Computed values

crystal, space group, case, measured, theory, compression modulus [GPa]
MoPt₂, No. 71, -, -, DFT (PBE), 274
BPdPrPt, No. 153, -, -, DFT (PBE), 126
NaMnO₂ (sodium manganese(III) oxide), No. 148, -, -, r2SCAN+U, 104
CsCl-type thallium monobromide, No. 221, -, bulk modulus 21.6 GPa, r2SCAN+rVV10, 28
HgLi₂O₄Pd₂, No. 12, -, -, r2SCAN meta-GGA, 82
B2 AlPd, No. 221, -, -, DFT (PBE), 155
H₆HgK₂Ni, No. 225, -, -, r2SCAN+rVV10, 23
AlAs₂O₆Tl, No. 146, -, -, r2SCAN+rVV10, 41
EuZn₅, No. 191, -, -, r2SCAN meta-GGA, 72
Cl₂HNa, No. 166, -, -, DFT (PBE), 16
AuBeCuPd₂, No. 129, -, -, r2SCAN meta-GGA, 172
La2AsTe, P63/mmc, -, -, r2SCAN meta-GGA, 63
CsF₆GaHg, No. 47, -, -, r2SCAN+rVV10, 39
GdPt9, R-3m, -, -, DFT (PBE), 205
B₅Nb₂, No. 12, -, -, DFT (PBE), 262
As₂KPt₂Y, No. 194, treated as non-magnetic, -, r2SCAN meta-GGA, 66